Task: estimate the DFT (LDA) result for orthorhombic Cs₄H₃Br (space group Pmmm, #47).
Answer: Hill shear modulus 7.02 GPa, VRH-averaged elastic modulus E 17.85 GPa, Poisson's ratio (Hill) 0.271, longitudinal sound speed in the polycrystalline material 2.429 km/s, polycrystalline shear wave velocity 1.362 km/s and elastic Debye temperature θD 139.7 K